Simulation summary

ordered GaSe0.5S0.5, sheet by PBEsol (remark: doubtful) -> IP 6.21 eV